Calculated properties

Formula & System & Functional & Remark & ⁹¹Zr anisotropic hyperfine coupling constant b (A∥ = a + 2b) [MHz] \\
\hline
m-ZrO$_2$ & $\mathrm{C_{O}}$–$\mathrm{Sr_{Zr}}$ pair, charge +1, spin 1/2, on the O site with 3 Zr at a mean 2.09 Å, about C1 symmetry, nucleus: Zr with 7 O at 2.02 to 2.42 Å and 1 C at 2.77 Å, 2.77 Å from the atom with the most spin & DD-PBE0 on HSE06 geometries & this charge is never the stable one; the isotropic part lacks core polarization & -1.61 \\